We ran r2SCAN+rVV10 on a (011) slab of Rb2Li2GeO4 (space group P-1, no. 2) and found that its surface formation energy is 0.56 J/m^2.
Experiment gives W0.50Ta0.50Se2 (alloy, CdCl2 type, R-3m) a density of 8.999 g/cm³ (powder, X-ray density). We ran rev-vdW-DF2 on TaWSe4 (space group P-6m2, no. 187) and found that its calculated density is 8.86 g cm⁻³, its signed distance to the hull of all other phases (positive above) is 17 meV atom⁻¹ and its density of states at the Fermi energy is 0.47 per eV per atom.
We ran r²SCAN on CaAl2P2 (space group P63/mmc) and found that its calculated density is 2.43 g cm⁻³, its signed distance to the hull of all other phases (positive above) is 25 meV atom⁻¹ and its cohesive energy Ec is 4.10 eV atom⁻¹.
When CaFeTeO6 (space group P312, no. 149) is calculated with r2SCAN+U, the calculated density is 4.65 g cm⁻³ and the signed distance to the hull of all other phases (positive above) is 33 meV atom⁻¹.